r2SCAN meta-GGA run on Mn3Pd7(100) surface [C2/m, No. 12], 13.6 Å film (remark: not the ground state) finished: work function = 4.36 eV
r2SCAN meta-GGA run on MgPt2Al(110) surface [P4/mmm, No. 123], 8.2 Å film finished: work function = 4.51 eV
HSE06 hybrid DFT run on Ti5RuFe4(110) surface [P4/mmm, No. 123], 8.3 Å film finished: work function = 4.64 eV
DFT (PBEsol) run on Eu2PI(11-20) surface [R-3m, No. 166], 8.5 Å film (remark: doubtful) finished: work function = 2.68 eV
MS-B86bl run on RhAl6Ge2 [P-62m], (10-10) surface, 17.5 Å film finished: work function = 3.73 eV
r2SCAN meta-GGA run on Ir3CuZn4(100) surface [I4/mmm, No. 139], 6.3 Å film finished: work function = 4.97 eV
r2SCAN meta-GGA run on PtFeO2, (11-20) film, about 8 Å thick (on the ordered crystal's own axes), with Co for the outermost Fe (remark: doubtful: the cells may be in different spin or electronic states, so their differences needn't come from the stated change) finished: work function = 4.64 eV
r2SCAN meta-GGA run on lutetium polonide(110) surface [Fm-3m, No. 225], 8.7 Å film finished: work function = 3.44 eV
r2SCAN meta-GGA run on PtNiSi(100) surface [P4/nmm, No. 129], 12.4 Å film finished: work function = 4.94 eV
r2SCAN meta-GGA run on La3RuSn(010) surface [P21/m, No. 11], 7.2 Å film finished: work function = 2.15 eV
DFT (PBEsol) run on ZrPt7Ge2(100) surface [I4/mmm, No. 139], 8.0 Å film finished: work function = 4.97 eV
DFT-LDA run on LaZrTe3(110) surface [C2/m, No. 12], 7.8 Å film finished: work function = 4.75 eV